DFT-PBEsol gives Mn2FeAl3 (space group P4/mmm) (-1% biaxial strain in the (001) plane) a magnetic moment of 0.00 μ_B/atom.
DFT (r2SCAN) predicts that LaFe7O12 (space group Im-3) has a magnetic moment of 1.22 μ_B/atom.